Simulation summary

1. Cu₂O(SeO₃) (P4₁, No. 76): r2SCAN+U stabilization energy of the best altermagnetic state over the best non-altermagnetic state 1.1 meV per magnetic atom, mean altermagnetic spin-splitting energy ⟨ΔE⟩ 0.072 eV, largest altermagnetic splitting between spin-up and spin-down bands 0.30 eV
2. Y4MnFe2AlO12 (P21/c): r2SCAN stabilization energy of the best altermagnetic state over the best non-altermagnetic state 0.0 meV per magnetic atom
3. LiSr₂FeN₂ (P4₂/mmc, No. 131): r2SCAN stabilization energy of the best altermagnetic state over the best non-altermagnetic state -12.5 meV per magnetic atom
4. MnFeB (Ima2, No. 46): r2SCAN stabilization energy of the best altermagnetic state over the best non-altermagnetic state -188.0 meV per magnetic atom
5. Y₂Ru₂O₇ pyrochlore: r2SCAN stabilization energy of the best altermagnetic state over the best non-altermagnetic state 0.0 meV per magnetic atom
6. LuTiO₃ (Cc, No. 9): r2SCAN+U stabilization energy of the best altermagnetic state over the best non-altermagnetic state -10.1 meV per magnetic atom
7. V₄O₅ (I4/m, No. 87): r2SCAN+U stabilization energy of the best altermagnetic state over the best non-altermagnetic state -25.7 meV per magnetic atom
8. Cu₂MoO₅ (Cmce, No. 64): r2SCAN+U stabilization energy of the best altermagnetic state over the best non-altermagnetic state -3.0 meV per magnetic atom